Computed values

PBEsol run on t-ZrO₂ finished: average electron effective mass = 0.75 m0
HSE06 run on In₄Al₃Sb₇ in R3m, R3m ordered phase, 43% dissimilar pairs finished: theoretical minimum direct band gap = 1.007 eV, total energy with respect to the R3m configuration with 29% unlike-atom pairs = -0.706 meV atom⁻¹
MACE-MPA-0 (machine-learned potential) run on Co12Cu3Pd in P-6m2 finished: average volume per atom = 11.4 Å3/atom
PET-OMat-S (machine-learned potential) run on Li₂NiBr₅ in Cm, biaxially strained by +0.8% in the (010) plane finished: average volume per atom = 26.8 Å3/atom
optPBE-vdW run on ZrPt2Si3 in I4/mmm finished: formation energy from the elements = -0.66 eV/atom
TASK run on Ca₂SnGeO₆ in I4/m, same cell size and shape as Ca₂TiGeO₆ finished: onset energy of strong light absorption (abs. coeff. 10/μm) = 5.981 eV, reflectivity R(λ = 589 nm) = 8.468 %, 589 nm refractive index = 1.821, k at 589 nm = 0.000, 193 nm refractive index = 2.068, k at 193 nm = 0.190
r2SCAN+rVV10 run on Sc4AgNi2Cd in R-3m, on the lattice of Sc4AgNi2Zn finished: density of states within about 0.2 eV of the Fermi energy = 0.653 states/eV per atom
EV93 run on zircon-type USiO₄ finished: largest atomic spin magnetic moment = 1.994 Bohr magnetons
r2SCAN run on ordered Al₀.₂₅In₀.₇₅N in Amm2 finished: average volume per atom = 14.8 Å3/atom
PBEsol run on CaSF in C2/m finished: elastic Debye temperature θ_D = 324.4 K
PBEsol+DMFT run on MnNi7 in P-6m2 finished: largest paramagnetic-state d-shell local moment at long times = 3.472 Bohr magnetons, largest instantaneous d-shell magnetic moment = 3.647 Bohr magnetons
HSE06 run on Sr₂GaP₂O₈F₂ in P2₁/c, biaxially strained by +0.75% in the (001) plane finished: strain energy E_s = 0.648 meV atom⁻¹, mean in-plane stress σ_∥ (positive = tensile) = 1.056 GPa
PET-OMat-S (machine-learned potential) run on Sr3PtIn3Sn2 in P-62m finished: average volume per atom = 28.6 Å3/atom
PBEsol run on Hg₅ZnSe₅Te in P3, biaxially strained by +3% in the (0001) plane finished: theoretical VBM–CBM gap = 0.00 eV
HSE06+D3 run on tetradymite-type Bi2Te2Se in R-3m, +1.5% uniaxial strain along [1-100], other dimensions held finished: theoretical minimum direct band gap = 0.618 eV, strain energy E_s = 2.172 meV atom⁻¹, longitudinal stress in uniaxial tension (+) or compression (−) = 1.128 GPa [experiment: unstrained Bi2Te2Se (R-3m): band gap 0.29 eV (maximum of Bi2Te3-Bi2Se3 alloy series, near this composition)]
PBEsol run on PuPt2 in Fd-3m finished: second-order elastic constant C44 = 98.64 GPa, largest atomic spin magnetic moment = 4.958 Bohr magnetons, polycrystalline Poisson's ratio ν (Hill average) = 0.298, v_L (polycrystal) = 3.974 km s⁻¹, transverse elastic wave velocity in the polycrystal = 2.130 km s⁻¹, elastic Debye temperature θ_D = 268.8 K